r2SCAN meta-GGA predicts that Si substituting for Al at the metastable form of the coincidence interface of IrAl(110) with O-terminated α-quartz SiO2(0001) (most stable site, one solute atom per 1.27 nm², matched at 10:6 surface cells, rotated by 0°, SiO2 strained by 1.4% and -0.6%) (remark: an idealized interface, with no sites tried inside the SiO2; the partner has distorted; the clean interface may be only metastable; the host has moments that may be an artifact) has a smallest Si-Ir spacing around the Si solute of 2.43 Å, a smallest Si-Al spacing around the Si solute of 2.95 Å, a Bader charge of the silicon solute of 1.14 e and a volume of the Voronoi polyhedron around the Si solute of 16.2 Å^3.
r2SCAN meta-GGA predicts that Si at the Σ5 (001) twist grain boundary in fcc Ir (most stable site, one solute atom per 0.74 nm²) has a smallest Si-Ir spacing around the Si solute of 2.37 Å, a Bader charge of the silicon solute of 1.20 e and a volume of the Voronoi polyhedron around the Si solute of 14.3 Å^3.